Computed values

Within r2SCAN+rVV10, a shorted capacitor of wurtzite Al0.67Sc0.33N (0001) on Pt(111) and under Pd(111) (8 cation planes thick, ordered alloy with zigzag chains of the rarer cation, fcc Pt and fcc Pd strained to fit the film, abrupt single-domain model, polarized away from the top interface, at the interface that the polarization points away from) (remark: not checked against measurements) is found to have a distance from the film's outermost cations to the electrode's first plane of 2.54 Å, a buckling of the electrode's first plane of 0.37 Å, a Bader charge of the nearer half of the electrode of 0.88 e/nm², a mean Bader charge of the film's outermost N of -1.85 e and a greatest height of the film's N beyond its outermost cations of 0.52 Å.
Interstitial Ge (Geᵢ) diffusion in trigonal Ta₂N in P3̄1m, No. 162 was studied in PBEsol on r2SCAN geometries (remark: not checked against measurements; a lower, disordered structure isn't counted), where its migration barrier (within the (001) plane) equals 1.75 eV, its migration barrier (in all three dimensions) equals 2.46 eV, its solution energy at the highest saddle (against bulk Ge) equals 6.95 eV, its energy of the true interstitial above the lowest form, where it takes a host atom's site equals 0.42 eV and its migration barrier as a true interstitial, never resting on a host atom's site equals 1.33 eV.
the V(001)/P4mm-PbZr₀.₅Ti₀.₅O₃(001)/V(001) junction in short circuit (16 cation planes thick, ending in (Zr,Ti)O2 below and PbO above, ordered alloy, bcc V strained to fit the film, single domain) was studied in LDA on r2SCAN+rVV10 geometries (remark: not checked against measurements; the electrode is strained by up to 5.3%; an interface reacted; an energy is sensitive to spin), where its energy difference between the polarities (polarized up minus down) equals 1.38 J/m².
Within PBE0-D3(BJ) on r2SCAN+rVV10 geometries, the reaction Si-Si + H2 → Si-H + H-Si of one molecule with one Si-Si bond in SiOₓ glass (x = 1.5, simulated as Si₄₄O₆₆) (one 2.36 Å Si–Si bond selected for low transition-state and low product energies, attacked Si with 2 O and 2 Si neighbours, leaving Si with 2 O and 2 Si neighbours at 100°, 101° and 108° to the bond) (remark: the same calculation in r2SCAN+rVV10 missed its lab check on reaction energies; the glass is a bond-switching model) is found to have a reaction energy (from the free gas and the empty glass, negative if favourable) of -0.81 eV.
chlorine substituting for oxygen in amorphous InGaZnO₄ with a low density of 5.24 g/cm³ (on a host O site, original nearest neighbours Zn (2.02 Å), Zn (2.04 Å), In (2.22 Å) and In (2.23 Å)) was studied in DD-PBE0 (remark: a learned potential made the glass; not checked against measurements; one site in one model), where its Fermi level, counted upwards from the conduction band minimum, at which the ion takes two electrons and parts into a neutral O vacancy and a distant ion (charge +1) equals 0.12 eV.
The reaction O-AlEt2* + H2O → O-AlEt(OH)* + C2H6 (co-reactant's ligand exchange; following O-H* + AlEt3 → O-AlEt2* + C2H6; the grafted Al is bonded to one O and one OH of the surface) on a-Ta₂O₅ surface, OH coverage 4.7 nm⁻² (1.27 nm² slab cell) was studied in transition-state theory on r2SCAN+rVV10 (remark: this method missed its lab check on barriers; a lower path may exist; one patch of a glass that a learned potential made), where its log10 of the rate of crossing the barrier in s⁻¹ (from the gas at 1 Torr, per free site, 200 °C) equals 1.5, its log10 of the rate of crossing the barrier in s⁻¹ (from the gas at 1 Torr, per free site, 300 °C) equals 1.7, its log10 of the rate of crossing the barrier in s⁻¹ (from the gas at 1 Torr, per free site, 400 °C) equals 1.7, its log10 of the rate constant of crossing the barrier in s⁻¹ (from the adsorbed state, 100 °C) equals 1.0, its log10 of the rate constant of crossing the barrier in s⁻¹ (from the adsorbed state, 200 °C) equals 3.5 and its log10 of the rate constant of crossing the barrier in s⁻¹ (from the adsorbed state, 300 °C) equals 5.1.
Within HSE06, wurtzite Zn₀.₆₇Mg₀.₃₃O doped with 4.17% Be on the cation sites (fully relaxed Zn₃₀Mg₁₆Be₂O₄₈ supercell, one special quasi-random structure) (remark: not checked against measurements) is found to have a static permittivity perpendicular to c (at fixed strain) of 7.14 and a static permittivity along c (at fixed strain) of 8.11.
Within RPBE//r2SCAN+rVV10, the etch step F2(g) → 2 F (together on its neighbour Si), with the surface's Si-Si and Si-Ge parted, and Si-Ge formed (the first reaction of F2 near the Si-Si back bond of (*Ge)(*GeH)(*Si)SiH) on Si0.5Ge0.5(100)-(2×1), with one H on each dimer atom (near the site: one Si that starts bonded to Si at 2.36, Si at 2.36, Si at 2.39 and Ge at 2.41 Å, 1.22 nm² cell) (remark: not checked against measurements; one random arrangement of the alloy) is found to have a reaction energy (from the separated reactants to the product) of -4.89 eV.
A Ga atom (bonded to 4 O; 2.40 Å from the defect) at an O vacancy (charge +2; the missing O was bonded to 1 In and 2 Ga; nearest metals Ga at 2.3 Å, Ga at 2.4 Å, In at 2.6 Å, Zn at 2.8 Å and Ga at 3.1 Å) in In-Ga-Zn oxide (amorphous, 2:3:1 metal atomic ratio) was studied in LAK on r2SCAN geometries (remark: such values missed their lab check; a learned potential made the glass; includes a lasting rearrangement of the glass), where its quadrupole coupling C_Q of ⁷¹Ga equals 16.9 MHz.
Within r2SCAN with semicore states, an O atom (bonded to 2 In and 2 Zn at 1.98 to 2.17 Å) in amorphous In-Zn-O with In:Zn = 1:1 (undefected host, quenched structure no. 6) (remark: such values missed their lab check; a learned potential made the glass; the sign means little, as η is near 1) is found to have a quadrupole coupling C_Q of ¹⁷O of 2.99 MHz.
Diffusion of the Au_Ta-V_Ta complex in theta-TaN in P6̄m2, No. 187 (path: the lowest for long-range travel within one plane) was studied in RPBE (remark: not checked against measurements), where its migration barrier equals 2.94 eV.
Within binary-encounter-Bethe (BEB) theory on G0W0 levels//ωB97X-D3(BJ), gaseous BMe2 (name: dimethylboron) (remark: not checked against measurements) is found to have a total electron-impact ionization cross section at 8 eV of 0.0772 Å², a total electron-impact ionization cross section at 10 eV of 0.389 Å², a total electron-impact ionization cross section at 12 eV of 0.660 Å², a total electron-impact ionization cross section at 15 eV of 1.36 Å², a total electron-impact ionization cross section at 20 eV of 3.45 Å² and a total electron-impact ionization cross section at 30 eV of 6.30 Å².